DFT results

Task: estimate the optB86b-vdW on r2SCAN geometries result for a vanadium dopant on a tantalum site in Ta2AlC (P63/mmc) (remark: not checked against measurements).
Answer: solution energy of V relative to bulk V and bulk Ta 0.19 eV

Task: estimate the r2SCAN meta-GGA result for Cr on Al's site in Ni2Al3 (P-3m1) (the lowest of the inequivalent sites) (remark: not checked against measurements).
Answer: solution energy of Cr relative to bulk Cr and bulk Al 1.88 eV